Computed values

Q: What does DFT-r2SCAN give for trigonal Rb3Cs3Cd6AsP5 (P31m) (uniaxial [1-100] strain of -0.75%)?
A: The strain energy Es is 0.479 meV/atom and the uniaxial normal stress (compression negative) is -0.560 GPa.

Task: estimate the PET-MAD-S 1.6 (machine-learned potential) result for Ta2TiNb12 (I4/m) (-0.75% uniaxial strain along [001]).
Answer: strain energy Es 0.217 meV/atom and uniaxial normal stress (compression negative) -0.495 GPa

Task: estimate the rev-vdW-DF2 result for orthorhombic TcPt3O6 (Cmmm) (+1.5% (010) biaxial strain).
Answer: density of states N(E) averaged over approximately EF ± 0.2 eV 0.459 states/eV per atom, strain energy Es 5.127 meV/atom and half-trace of the in-plane stress tensor (compression negative) 4.867 GPa

Q: What does SevenNet-0 (machine-learned potential) give for Ag3HfF7 (Cm) (+2.4% uniaxial strain along [100])?
A: The volume per atom is 15.4 Å^3/atom.

Task: estimate the DFT-PBEsol result for Co2RuNiCu3 (Fmm2) (I4mm order with 40% unlike pairs).
Answer: net magnetization 0.32 μB/atom

Q: What does DFT-HSE06 give for CaMgAg2Au3 (C2) (remark: doubtful)?
A: The density of states N(E) averaged over approximately EF ± 0.2 eV is 0.310 states/eV per atom.

Task: estimate the DFT-PBEsol result for monoclinic Ti6CSe2 (C2/m) ((001) biaxial strain, ε∥ = -3.6%, ε⊥ = 0).
Answer: calculated energy band gap 0.00 eV

Task: estimate the PET-MAD-S 1.6 (machine-learned potential) result for trigonal Sr3Mg2Ag2Sb4 (P-3m1) (remark: without LO-TO splitting).
Answer: top zone-centre optical mode 250 1/cm

Task: estimate the DFT-HSE06 result for trigonal Ga2Al4P5As (P3m1) ((0001) biaxial strain, ε∥ = -4.5%, ε⊥ = 0).
Answer: calculated energy band gap 1.50 eV

Q: What does DFT-PBEsol give for tetragonal FeCo2Ga4 (I4/mmm) (-2.4% (001) biaxial strain)?
A: The maximum local spin moment is 0.000 μ_B, the strain energy Es is 9.399 meV/atom and the spin polarisation in the vicinity of the Fermi level is -23.07 %.

Q: What does DFT (LDA) give for ZnAl4As4S (R3m)?
A: The CBM effective mass is 0.15 m_0.

Task: estimate the LDA (VWN) result for tetragonal ordered Cs0.5Rb1.5S (P-4m2).
Answer: hole effective mass mh* harmonically averaged over directions 2.033 m_0